Simulation summary

V₂CrTe₄ in C2/m, #12
functional: r²SCAN
volume: 24.6 Å³ per atom

GdCsS₂ in P6₃/mmc, #194
functional: r2SCAN+rVV10 shifted to the HSE06 gap
long-wavelength limit of the optical refractive index n_∞: 2.20
ε_∞: 4.84
index of refraction at 589 nm: 2.31
optical anisotropy Δn in the long-wavelength limit: 0.064
refractive-index anisotropy at 589 nm: 0.083
Abbe number V_d: 14

SrIr3P2 in C2/m
functional: r²SCAN
⟨q_Bader⟩(Sr): 1.37 e
⟨q_Bader⟩(Ir): -0.35 e
⟨q_Bader⟩(P): -0.15 e

TlH2PO3 in Pna21
functional: HSE
calculated VBM–CBM gap: 4.85 eV